Calculated properties

MoWSi2C4 [P3m1] | PET-OMAD-S (machine-learned potential) (remark: without LO-TO splitting) | highest optical phonon frequency at Γ 792 cm^-1
CuNbO3 [C2/m], -1.5% biaxial strain in the (100) plane | DFT-PBEsol | elastic strain energy 1.576 meV per atom | ⟨σ∥⟩ (tension positive) -1.192 GPa
Ru3Al [Fm-3m] | DFT-HSE06 | frequency of the lowest Γ-point optical mode (negative values denote imaginary frequencies) 124.6 cm^-1
Ba2SSe [R-3m], on the lattice of Pb2SSe | TASK | calculated Eg 2.80 eV
Na4HgP2 [R-3m] | DFT-PBEsol | frequency of the lowest Γ-point optical mode (negative values denote imaginary frequencies) 40.07 cm^-1 | isotropic average of the lattice thermal conductivity tensor at 300 K 1.943 W m-1 K-1 | κL (⊥ c, 300 K) 2.042 W m-1 K-1 | c-axis phonon thermal conductivity κph at T = 300 K 1.745 W m-1 K-1 | isotropic average of the lattice thermal conductivity tensor at 300 K in the absence of isotopic disorder 1.946 W m-1 K-1
Ca3Ag2Cu [Cmmm] | DFT (LDA) | average volume per atom 22.0 Å³/atom
AgAlTe2O8 [C2/m] | DFT-PBEsol (remark: without LO-TO splitting) | highest optical phonon frequency at Γ 821 cm^-1
Ta2Mo3IrAl2 [P4mm] | DFT-PBEsol | electronic density of states near the Fermi level (within about 0.2 eV) 0.783 states/eV per atom | Voigt–Reuss–Hill shear modulus 69.25 GPa | VRH Young's modulus 188.2 GPa | single-crystal elastic constant C11 269.9 GPa | single-crystal elastic constant C12 200.7 GPa | single-crystal elastic constant C13 181.3 GPa